DFT results

Crystal & Case & Method & Remark & Surface density of contacts between the film's Ti and the electrode's C [per nm²] & Shortest contact distance between film Ti and electrode C atoms [angstrom] & ⟨d⟩ of Ti(film)–C(electrode) contacts [angstrom] & Surface density of contacts between the film's Zr and the electrode's C [per nm²] & Shortest contact distance between film Zr and electrode C atoms [angstrom] & ⟨d⟩ of Zr(film)–C(electrode) contacts [angstrom] \\
\hline
metal–ferroelectric–metal stack (P4mm PbZr$_{0.5}$Ti$_{0.5}$O$_3$ (001) film, TiC (001) electrodes, short-circuited) & 17 cation planes thick, ending in (Zr,Ti)O2, ordered alloy, rock-salt TiC strained to fit the film, abrupt single-domain model, at the interface that the polarization points toward & r2SCAN+rVV10 & not checked against measurements; the electrode is strained by up to 7.7% & 3.1 & 1.99 & 1.99 & 3.1 & 2.19 & 2.19 \\